DFT results

cubic GaAs, Mn dopant on a Ga site (MnGa), charge 0, spin 2, about C3v symmetry, nucleus: As with 3 Ga at 2.43 to 2.44 Å and 1 Mn at 2.50 Å, 2.5 Å from the atom with the most spin, mean of 3 alike | hybrid DFT (HSE06) | ⁷⁵As NQCC -89.8 MHz | nuclear quadrupole coupling asymmetry η 0.19 | spin-up minus spin-down electron count in the atom's Voronoi cell -0.028 electrons | l = 1 component of the spin population in the atom's PAW sphere -0.039 electrons | d-orbital spin population in the atom's PAW sphere 0.004 electrons